Computed values

| formula | space group | functional | average interband ε₂ between 800 and 2500 nm |
|---|---|---|---|
| yttrium germanide (Y₃Ge₅) | P6̄2c | r²SCAN | 33 |
| Sc₄CuC₂Bi | P6̄m2 | r²SCAN | 20 |
| intermetallic ScHf₃Zn₄ | Pmmm | r²SCAN | 24 |
| intermetallic Ti₂RuZn | P4/mmm | r²SCAN | 33 |
| ScPTe | Pmm2 | r2SCAN+rVV10 | 8.7 |
| intermetallic Pd₅Zn | R32 | r²SCAN | 43 |
| strontium calcium silver germanide (SrCaAgGe) | F4̄3m | r²SCAN | 16 |
| La2C2Cl | C2/c | r²SCAN | 8.5 |